First-principles data

| Crystal | Space group | Case | Theory | Lowest ω$_{opt}$(Γ) (< 0 if imaginary) [cm-1] |
|---|---|---|---|---|
| cubic antiperovskite Ba$_3$NAs | - | under uniaxial strain of +1% in the [111] direction | PBEsol | -227.6 |
| trigonal Zn$_2$Cd$_3$MgS$_6$ | P3m1, No. 156 | - | PET-OMat-S+D3(BJ) (machine-learned potential) | 27.49 |